First-principles data

C2(ads) → 2 C(ads) on Ru(10-11) by harmonic transition-state theory on r2SCAN+rVV10//rev-vdW-DF2 (remark: the same calculation in rev-vdW-DF2 missed its lab check on barriers) -> log10 k_fwd (s⁻¹) at 200 °C 7.3, log10 k_fwd (s⁻¹) at 300 °C 8.3, log10 k_fwd (s⁻¹) at 400 °C 9.0, log10 kb (s⁻¹ per site, unit coverages) at 300 °C -6.9
reaction MoCp(CO)2(NO)* → MoCp(CO)2* + NO* on Mo(110) by harmonic transition-state theory on RPBE//rev-vdW-DF2 (remark: an earlier saddle may be higher; it probably has a faster way to split) -> log10 k_fwd (s⁻¹) at 200 °C 7.0, log10 k_fwd (s⁻¹) at 300 °C 8.0, log10 k_fwd (s⁻¹) at 400 °C 8.7, log10 kb (s⁻¹ per site, unit coverages) at 300 °C 3.6, log10 of the reaction probability per incident gas molecule at 300 °C 0.0